DFT results

gas-phase reaction InMe2(OiPr) → InMe(OiPr) + Me
functional: PBE0-D3(BJ)
remark: not checked against measurements
bond dissociation enthalpy (BDE) at 298 K: 248.6 kJ mol⁻¹
ΔS(298 K, 1 bar) for the reaction: 144 J/(mol K)

CH3CCCCH(ads) → CH2CCCCH(ads) + H(ads) on the Mo(110) surface
functional: RPBE//rev-vdW-DF2
barrier height from the adsorbed reactant to the transition state: 0.73 eV
transition-state energy referenced to the vapor-phase reactant: -3.46 eV